Simulation summary

According to HSE06 + spin-orbit coupling, n-type carriers in matlockite-type PbIF has a thermoelectric power at 600 K and a carrier density of 1e+18 cm⁻³ of -476 μV/K, a thermoelectric power at 600 K and a carrier density of 1e+19 cm⁻³ of -282 μV/K, a thermoelectric power at 600 K and a carrier density of 1e+20 cm⁻³ of -117 μV/K and a thermoelectric power at 600 K and a carrier density of 1e+21 cm⁻³ of -75 μV/K.
At the HSE06 + spin-orbit coupling level, free holes in Bi4V2O11 (Cm) shows a thermoelectric power at 600 K and a carrier density of 1e+18 cm⁻³ of 675 μV/K, a thermoelectric power at 600 K and a carrier density of 1e+19 cm⁻³ of 477 μV/K, a thermoelectric power at 600 K and a carrier density of 1e+20 cm⁻³ of 281 μV/K and a thermoelectric power at 600 K and a carrier density of 1e+21 cm⁻³ of 103 μV/K.
At the HSE06 + spin-orbit coupling level, n-type carriers in SrGaSn (P63/mmc) shows a thermoelectric power at 600 K and a carrier density of 1e+18 cm⁻³ of -15 μV/K, a thermoelectric power at 600 K and a carrier density of 1e+19 cm⁻³ of -16 μV/K, a thermoelectric power at 600 K and a carrier density of 1e+20 cm⁻³ of -17 μV/K and a thermoelectric power at 600 K and a carrier density of 1e+21 cm⁻³ of -28 μV/K.
At the r2SCAN + spin-orbit coupling level, n-type carriers in ZrCl (R-3m) (remark: The undoped crystal's own electrons and holes change the coefficient by 10 μV/K or more up to 10²¹ per cm³ at 300 K, up to 10²¹ at 600 K and up to 10²¹ at 900 K, and the second set's often at heavier doping and lower temperature too. Those values hang on the overlap, and on giving electrons and holes the same relaxation time. r2SCAN can close a real gap. HSE06 gives these bands no gap) shows a thermoelectric power at 600 K and a carrier density of 1e+18 cm⁻³ of -44 μV/K, a thermoelectric power at 600 K and a carrier density of 1e+19 cm⁻³ of -44 μV/K, a thermoelectric power at 600 K and a carrier density of 1e+20 cm⁻³ of -49 μV/K and a thermoelectric power at 600 K and a carrier density of 1e+21 cm⁻³ of -70 μV/K.